At the RPBE//r2SCAN+rVV10 level, the reaction GeH3SiH3(g) → GeH3* + SiH3* (dissociative adsorption; the two halves go to facing atoms of two dimer rows) at whichever two nearby dimer atoms give the lowest path (bare Ge and bare Ge) on clean Ge(001) 2×1 (2.56 nm² slab cell) (remark: r2SCAN+rVV10 missed its lab check on barriers) shows an activation barrier (from the adsorbed state) of 0.74 eV, a transition-state energy (relative to the separated reactants) of 0.93 eV, a reverse barrier of 1.54 eV and an overall barrier (largest rise from any state to a later one) of 0.93 eV.

According to harmonic transition-state theory on rev-vdW-DF2, Rh(hfac)* + O* → Rh(CF3C(O)CC(CF3)O)* + OH* over Rh(100), hfac being hexafluoroacetylacetonate (hfac: hexafluoroacetylacetonate) (remark: this method missed its lab check on barriers; a bond is so stretched that an adsorbate may be little more than its pieces; the barrier may be too low, as DFT didn't follow the whole path) has a log10 of the forward rate constant in s⁻¹ (200 °C, per site at unit coverages) of 0.7, a log10 of the forward rate constant in s⁻¹ (300 °C, per site at unit coverages) of 2.8 and a log10 of the forward rate constant in s⁻¹ (400 °C, per site at unit coverages) of 4.2.